Computed values

According to r²SCAN+rVV10 in VASP, CO adsorbed on OH-terminated amorphous Al₂O₃ (7.2 OH nm⁻²) (0.90 intact molecules per nm²) (remark: not checked against measurements; one small patch, and a learned potential made the glass; the surface is metastable, as it has a lower form) has an adsorption energy E_ads (negative = exothermic) of -0.41 eV.

At the r²SCAN+rVV10 level, Mo(CO)₆ adsorbate on a substrate-free MoS₂ monolayer (0.72 intact molecules per nm²) (remark: not checked against measurements) shows an adsorption energy E_ads (negative = exothermic) of -0.37 eV.

At the ωB97M-V//r²SCAN+rVV10 level, HBr adsorbed on Ge(100)-(2×1), with one H on each dimer atom (coverage 0.78 per nm², intact) (remark: not checked against measurements) shows an adsorption energy E_ads (negative = exothermic) of -0.23 eV.

According to r²SCAN+rVV10//rev-vdW-DF2, CH₃NCH₂ on Ru/Si-terminated RuSi(110) (CsCl prototype) (remark: the same calculation in rev-vdW-DF2 missed its lab check) has an E_ads (negative if bound) of -1.37 eV and a formation energy (gas-phase references: CH₄, NH₃, H₂) of 2.12 eV.